Calculated properties

LDA predicts that CdIr2Ge2 (space group I4/mmm) has a density of states within about 0.2 eV of the Fermi level of 0.285 states/eV per atom, an elastic constant C11 of 189.0 GPa, an elastic constant C12 of 195.7 GPa, an elastic constant C13 of 130.2 GPa, an elastic constant C33 of 263.5 GPa and an elastic constant C44 of -8.21 GPa.
DD-PBE0 gives Na2MoOBr5 (space group I4mm) (remark: not the ground state) a calculated band gap of 4.1 eV.